a-InGaZnO₄ (cooling rate 3 K/ps), O atom (of those within 4 Å) whose 1s level changes most at an O vacancy holding one H (charge -1; with two electrons trapped on metals) by r2SCAN ΔSCF (remark: not checked against measurements; a learned potential made the glass; without the cell's charged background, about 0.2 eV higher per unit of positive charge; some sites may ionize in a larger cell; some sites include a lasting rearrangement of the glass; most sites are probably less stable than at charge +1) -> mean O 1s core-level binding-energy shift over 19 sites (relative to the O mean in the defect-free film) -0.36 eV, O 1s core-level binding energy shift relative to the O average in the defect-free film (minimum over 19 sites) -1.16 eV, highest O 1s core-level shift among 19 sites, relative to the mean O 1s binding energy of the defect-free film 0.44 eV